Simulation summary

| formula | space group | system | theory | result |
|---|---|---|---|---|
| AgMgCo₂F₈ | Amm2, orthorhombic | - | HSE06 hybrid DFT | high-frequency relative permittivity 4.10; refractive index 2.02; birefringence magnitude 1.011; reflectivity below the band gap 0.115; electronic polarizability α_e 17.7 Å³ per formula unit |
| Na₄OsH₆ | R-3c, rhombohedral | - | r2SCAN meta-GGA | square root of the per-axis mean-square displacement (MSD) of Na at 0 K 0.074 Å; square root of the per-axis mean-square displacement (MSD) of Os at 0 K 0.034 Å; square root of the per-axis mean-square displacement (MSD) of H at 0 K 0.145 Å |
| potassium stannate trihydrate (K₂Sn(OH)₆) | R-3, rhombohedral | at 300 kelvin | r2SCAN meta-GGA | phonon frequency at 50% of cumulative κ_lat (grain size 100 nm) 58 cm⁻¹; phonon frequency at 90% of cumulative κ_lat (grain size 100 nm) 162 cm⁻¹ |
| Cd₂Mn₃O₈ | C2/m, monoclinic | at 600 kelvin | r2SCAN+U | lattice contribution to the thermal conductivity along a within one grain of size 100 nm 2.9 W/m-K; lattice thermal conductivity along the b axis within a single 100 nm grain 3.8 W/m-K; lattice contribution to the thermal conductivity along c within one grain of size 100 nm 4.5 W/m-K |
| ordered Cd₀.₂Zn₀.₈Te | P3m1, trigonal | - | r2SCAN+rVV10 and r2SCAN | square of the largest thickness-shear coupling factor k 0.2 %; maximum e_31,f of a clamped film 0.08 C/m²; largest energy harvesting figure of merit e_31,f²/ε 0.07 GPa |
| MgZn3O4 | Pmn21 | - | r2SCAN meta-GGA | average linear TEC at T = 1300 K 6.7 ×10⁻⁶ K⁻¹ |
| pyrochlore scandium disilicate | Fd-3m, cubic | holes | HSE06 + SOC | peak τ-scaled power factor σS²/τ at 300 K 38 ×10¹⁰ W/(m K² s); peak τ-scaled power factor σS²/τ at 600 K 61 ×10¹⁰ W/(m K² s); peak τ-scaled power factor σS²/τ at 900 K 70 ×10¹⁰ W/(m K² s) |
| gadolinium pyrogermanate (Gd₂Ge₂O₇) | P4₁2₁2, tetragonal | - | r2SCAN and HSE06 | frequency ω of the strongest infrared-active mode 668 cm⁻¹; integrated IR intensity (strongest peak) 1759 km/mol; combined IR intensity of all vibrational modes 7974 km/mol; highest LO frequency of the IR-active modes 887 cm⁻¹ |